DFT results

[DFT-LDA] Li2SnI6 (R-3): heat of formation = -1.22 eV/atom
[SG4] Zr3TiBi2P2 (P3m1): heat of formation = -1.03 eV/atom
[r2SCAN meta-GGA] InBiS2 (P2/c): heat of formation = -0.56 eV/atom
[r2SCAN+D3(BJ)] chalcopyrite CuAlSe2 (I-42d): heat of formation = -0.73 eV/atom